BeCdSe2 (space group I-42d, no. 122), temperature: 300, bands: hse06, carriers: holes, doping: 19 / AMSET without the carriers' screening of phonons (r²SCAN's bands fitted to HSE06's, with spin-orbit coupling) / AMSET-predicted Seebeck coefficient α at n_h = 10¹⁹ cm⁻³ and T = 300 K 270 μV K⁻¹ / peak thermoelectric power factor (PF) for holes calculated with AMSET at 300 K 5.4 μW/(cm K²) / maximum p-type power factor along the best axis at 300 K from AMSET 5.7 μW/(cm K²) / p-type power factor anisotropy at 300 K (AMSET, best-axis peak over worst-axis value at the same doping) 1.2 / figure of merit zT at 300 K and optimal hole doping, using an assumed value of κ_l 0.13